We ran r2SCAN+rVV10 on Cs2LiAsO4 in Cmc21 and found that its crystal density is 4.68 g cm⁻³, its ΔE vs. competing phases is -12 meV per atom and its crystal binding energy relative to isolated atoms is 4.20 eV per atom.
When Ca2PdH4 in I4/mmm is calculated with r2SCAN meta-GGA, the crystal density is 3.65 g cm⁻³ and the ΔE vs. competing phases is 4 meV per atom.